Cu2FeF6 in #1; r2SCAN+U; E_f: -2.0 eV per atom
HgMnF4 in #109; r2SCAN+U; E_f: -2.3 eV per atom
BaCu4O5 in C2/m; r2SCAN; E_f: -1.2 eV per atom
Cu2MnSnO4 in #10; r2SCAN+U; E_f: -1.4 eV per atom
Ti3NbP5 in #160; r2SCAN+rVV10; E_f: -1.0 eV per atom
V2AgAl in #123; r2SCAN; E_f: -0.1 eV per atom
Cs6K2AuTl11 in R-3c; r2SCAN; E_f: -0.2 eV per atom
Al6ON3 in #1; r2SCAN; E_f: -1.1 eV per atom